Computed values

Nb3N (space group Pnma) by HSE → calculated band gap 0.00 eV
MAX-phase Mo2GaC(10-10) slab, film 5.3 angstroms in thickness by r²SCAN → surface energy 2.46 J/m²
Sc4C2SSe (space group P-6m2, hexagonal) by HISS → density of states within about 0.4 eV of the Fermi level 0.012 states/eV per atom
Ta2NbWCo8 (space group P3m1, trigonal), neutral Nb-on-Ta antisite (Nb(Ta)) (next to 12 Co, 3 Ta and 1 W), supercell of 36 atoms by r²SCAN → mean outward shift of the defect site's first shell of neighbours 0.003 Å, largest shift of a host atom 0.012 Å
Hf2V3Co (space group R-3m, rhombohedral), neutral missing Hf atom (Va(Hf)), 24-atom cell, chemical potentials of the pure elements by HSE (remark: doubtful: it includes the strain energy of another functional's geometry) → defect formation energy 5.35 eV
BaCo2S3 (space group Cmcm, orthorhombic), Br atom occupying a S lattice site (Br(S)) (4-fold site), sublattice concentration 1/12 by PET-OMat-S (machine-learned potential) (remark: doubtful: it relaxed to a cell whose proportions differ from the given one's by over 8%) → substitution energy 1.16 eV
CaIrFeGe2 (space group I-4m2), (100) surface, 8.1 Å film by HSE → net moment 0.53 μB per atom
SrAg2SeTe (space group P3m1), neutral Te-on-Se antisite, 30-atom cell, from the pure elements by HSE (remark: doubtful: it includes the strain energy of another functional's geometry) → defect formation energy 0.36 eV